Calculated properties

formula & functional & remark & ω$_{max}$(Γ) [cm⁻¹] \\
\hline
half-Heusler zirconium nickel stannide & PW91 & without LO-TO splitting & 220 \\
hexagonal palladium monotelluride & PET-OMAD-S (machine-learned potential) & without LO-TO splitting & 189 \\